Computed values

At the HSE06 hybrid DFT level, AgAlS2 (P42/m) (on the lattice of AgAlSe2) (remark: without LO-TO splitting) shows a highest optical phonon frequency at Γ of 502 cm⁻¹. At the Stillinger-Weber (force field) level, Cd₄Zn₂Se₅Te (P3m1, no. 156) (at 1 GPa) (remark: without LO-TO splitting) shows a highest optical phonon frequency at Γ of 317 cm⁻¹. At the BEEF-vdW level, Pt₃Ga (Pm3̄m, no. 221) (on the lattice of Pt3Pb) (remark: without LO-TO splitting) shows a highest optical phonon frequency at Γ of 115 cm⁻¹. According to r2SCAN meta-GGA, ScFeGa₅ (P4/mmm, no. 123) (remark: without LO-TO splitting) has a highest optical phonon frequency at Γ of 296 cm⁻¹. According to PET-OMAD-S (machine-learned potential), HgSn₄SeTe₄ (I4mm, no. 107) (remark: without LO-TO splitting) has a highest optical phonon frequency at Γ of 118 cm⁻¹. According to DFT (PBEsol), MgZn₂In₂O₆ (R3m, no. 160) (-2% biaxial strain in the (11-20) plane) (remark: without LO-TO splitting) has a highest optical phonon frequency at Γ of 704 cm⁻¹. According to PET-OMat-S (machine-learned potential), Nb₂Ni (I4/mcm, no. 140) (remark: without LO-TO splitting) has a highest optical phonon frequency at Γ of 319 cm⁻¹. According to DFT (PBEsol), CaMgO₂ (calcium magnesium dioxide) (Pmmn, no. 59) (+2.4% biaxial strain in the (001) plane) (remark: without LO-TO splitting) has a highest optical phonon frequency at Γ of 514 cm⁻¹.